compound  space group  case  functional  isotropic ¹³C hyperfine coupling constant [MHz]  dipolar ¹³C hyperfine coupling constant T (A∥ = a_iso + 2T) [MHz]  site spin magnetisation (Voronoi-cell integration) [electrons]
C  Fd-3m  magnesium-hydrogen pair (Mg(C)–H(i)), charge 0, spin 1/2, about Cs symmetry, nucleus: C with 4 C at 1.47 to 1.56 Å, 1.47 Å from the atom with the most spin, mean of 2 alike  PBEsol on HSE06 geometries  -8.01  2.19  0.014